With RPBE, we obtain for the (001) surface of Ba2Nb5O9 (P4/mmm) an adsorption energy of whole N2 in RPBE of -0.28 eV.
Calculations on the (0001) facet of lithium copper phosphide Li2CuP (P6_3/mmc) with RPBE yield an adsorption energy of whole N2 in RPBE of -0.17 eV.
Calculations on the intermetallic Zr2TcIn (001) surface (P4/mmm) with RPBE yield an adsorption energy of whole N2 in RPBE of -1.68 eV.
With RPBE, we obtain for the (100) surface of MgHf3N4 (Pm-3m) an adsorption energy of whole N2 in RPBE of -0.13 eV.
With RPBE, we obtain for the (011) facet of scandium zinc germanide Sc2Zn3Ge (Pmc2_1) an adsorption energy of whole N2 in RPBE of -0.77 eV.
Calculations on the intermetallic Ho4RhGa12 (111) surface (Im-3m) with RPBE yield an adsorption energy of whole N2 in RPBE of -0.30 eV.
Calculations on the (10-10) surface of Zr3SnN2 (P63/mmc) with RPBE yield an adsorption energy of whole N2 in RPBE of -0.57 eV.
Calculations on the (001) surface of Ho2Ni2Al (Immm) with RPBE yield an adsorption energy of whole N2 in RPBE of -0.28 eV.
Calculations on the (001) facet of calcium indium nitride Ca2InN (Cmcm) with RPBE yield an adsorption energy of whole N2 in RPBE of -0.12 eV.
With RPBE, we obtain for the (0001) facet of magnesium nickel phosphide Mg2Ni3P (R-3m) an adsorption energy of whole N2 in RPBE of -0.13 eV.
Calculations on the O-Ti2NbAl (110) surface with RPBE yield an adsorption energy of whole N2 in RPBE of -2.58 eV.
Calculations on the (20-1) surface of Ru2Ir3 (C2/c) with RPBE yield an adsorption energy of whole N2 in RPBE of -0.35 eV.